Simulation summary

Task: estimate the DFT-PBEsol result for the band of the Si-O stretch of OH bonded to Si (mixed with the motion of the slab's own bonds; bend of OH bonded to Si; the higher in wavenumber of 2 such; 2 modes per cell) at the reacting site after the step O-H* + SiMe3(OEt) → O-SiMe2(OEt)* + CH4 on α-cristobalite SiO2(101) with 4.9 single silanols per nm² (1.6 nm² cell) (remark: the product may have lower forms).
Answer: mean length of the stretching bonds 1.625 Å